{"formula": "LuCu5", "sg": "F-43m", "case": "neutral Lu vacancy, supercell of 24 atoms", "xc": "r²SCAN", "density of electronic states g(E) within roughly 0.4 eV on either side of the Fermi level [states/eV per atom]": 0.435}
{"formula": "TiSSe", "sg": "P-3m1", "case": "neutral antisite Se on the S sublattice, supercell of 24 atoms", "xc": "PBE+D3(BJ)", "density of electronic states g(E) within roughly 0.4 eV on either side of the Fermi level [states/eV per atom]": 0.294}
{"formula": "Pt2SSeTe2", "sg": "Pm", "case": "neutral S vacancy, supercell of 24 atoms", "xc": "rev-vdW-DF2", "density of electronic states g(E) within roughly 0.4 eV on either side of the Fermi level [states/eV per atom]": 0.374}
{"formula": "MgMn6Al3As3", "sg": "P-6m2", "xc": "LAK", "density of electronic states g(E) within roughly 0.4 eV on either side of the Fermi level [states/eV per atom]": 0.463, "spin polarisation near the Fermi level [%]": -19.46, "highest spin moment of any atom [μB]": 2.675}
{"formula": "NaZnSb", "sg": "P4/nmm", "case": "Ga replacing Zn, site fraction 1/8", "xc": "PBE", "density of electronic states g(E) within roughly 0.4 eV on either side of the Fermi level [states/eV per atom]": 0.102}
{"formula": "Pt3Te4S2", "sg": "R3", "xc": "r²SCAN", "density of electronic states g(E) within roughly 0.4 eV on either side of the Fermi level [states/eV per atom]": 0.263}
{"formula": "TiNbCN", "sg": "P3m1", "xc": "LDA", "density of electronic states g(E) within roughly 0.4 eV on either side of the Fermi level [states/eV per atom]": 0.301}
{"formula": "LuTe2", "sg": "P4/nmm", "xc": "PBE", "remark": "doubtful", "density of electronic states g(E) within roughly 0.4 eV on either side of the Fermi level [states/eV per atom]": 0.140}
{"formula": "Pt3S2Se4", "sg": "P-3m1", "case": "neutral Se vacancy (site 2 of 2), 36-atom cell", "xc": "r²SCAN+D3(BJ)-ATM", "density of electronic states g(E) within roughly 0.4 eV on either side of the Fermi level [states/eV per atom]": 0.218}
{"formula": "Sr2N", "sg": "R-3m", "xc": "r²SCAN+D4", "density of electronic states g(E) within roughly 0.4 eV on either side of the Fermi level [states/eV per atom]": 0.297}
{"formula": "Ir2P", "sg": "Fm-3m", "case": "Sb replacing P, site fraction 1/8", "xc": "PBE", "density of electronic states g(E) within roughly 0.4 eV on either side of the Fermi level [states/eV per atom]": 0.364}
{"formula": "diamond-cubic Ge", "sg": "Fd-3m", "xc": "LDA", "density of electronic states g(E) within roughly 0.4 eV on either side of the Fermi level [states/eV per atom]": 0.031, "highest Γ-point phonon frequency of the simulation cell [cm⁻¹]": 292.8}
{"formula": "InVP2Br2", "sg": "P-6m2", "xc": "LDA", "density of electronic states g(E) within roughly 0.4 eV on either side of the Fermi level [states/eV per atom]": 0.565}
{"formula": "MnNiP", "sg": "Pnma", "xc": "PBE", "density of electronic states g(E) within roughly 0.4 eV on either side of the Fermi level [states/eV per atom]": 0.584, "spin polarisation near the Fermi level [%]": -43.85, "highest spin moment of any atom [μB]": 2.343}
{"formula": "CoAgCu2", "sg": "P3m1", "xc": "LDA", "density of electronic states g(E) within roughly 0.4 eV on either side of the Fermi level [states/eV per atom]": 0.764, "spin polarisation near the Fermi level [%]": -56.85, "highest spin moment of any atom [μB]": 1.654}
{"formula": "MnCoBi4", "sg": "P2/m", "xc": "PBE", "density of electronic states g(E) within roughly 0.4 eV on either side of the Fermi level [states/eV per atom]": 0.680, "spin polarisation near the Fermi level [%]": -11.84, "highest spin moment of any atom [μB]": 3.111}